Calculated properties

half-Heusler MgPdSb(110) slab, film thickness 15.5 Å / HSE06 hybrid DFT (remark: doubtful) / electronic density of states near the Fermi level (within about 0.2 eV) 0.349 states/eV per atom
CuO (I4/m, No. 87) / optPBE-vdW / electronic density of states near the Fermi level (within about 0.2 eV) 0.561 states/eV per atom